Calculated properties

cubic ordered Mg₀.₇₅Zn₀.₂₅Se in P4̄3m, cubic by HSEsol => calculated smallest direct gap 3.14 eV, calculated E_gap with SO coupling 3.00 eV, theoretical density 3.78 g/cm³, formation energy ΔE_cp relative to the most competing phases 34 meV per atom